crystal  symmetry  method  result
trigonal Y3TeSe2  P-3m1  r²SCAN+rVV10  Y–Se nearest-neighbor distance 2.85 Å; Y–Te nearest-neighbor distance 3.09 Å
tetragonal Ra2HfSe2S2  I4/mmm  r²SCAN+rVV10  Hf–S nearest-neighbor distance 2.49 Å; Hf–Se nearest-neighbor distance 2.70 Å; Ra–Se nearest-neighbor distance 3.33 Å
orthorhombic Hf2Ir5Si3  Cmc21  DFT-r2SCAN  Ir–Si nearest-neighbor distance 2.29 Å; Hf–Si nearest-neighbor distance 2.65 Å; Hf–Ir nearest-neighbor distance 2.75 Å
cubic Cs2NaInH6  Fm-3m  DFT-r2SCAN  In–H nearest-neighbor distance 1.97 Å; Na–H nearest-neighbor distance 2.45 Å; Cs–H nearest-neighbor distance 3.14 Å